{"compound": "Pb4S2SeSn4Te5", "space_group": "P2/m", "method": "PBE0", "remark": "doubtful: it includes the strain energy of another functional's geometry", "energy of mixing from Pb2Sn2SSe3 and Pb2Sn2STe3 in the R-3m structure [meV/atom]": 4.887}
{"compound": "Pb4S2Se5Sn4Te", "space_group": "Pm", "method": "revTPSS", "remark": "doubtful: it includes the strain energy of another functional's geometry", "energy of mixing from Pb2Sn2SSe3 and Pb2Sn2STe3 in the R-3m structure [meV/atom]": 9.755}